First-principles data

When a Ga atom (bonded to 4 O at 1.79 to 1.90 Å) in amorphous InGaZnO4 (cooled at 3 K/ps) (defect-free, quenched sample 3) is calculated with HSE06 on r²SCAN geometries (remark: such values missed their lab check; a learned potential made the glass), the nuclear quadrupole coupling constant C_Q of ⁷¹Ga is 13.8 MHz.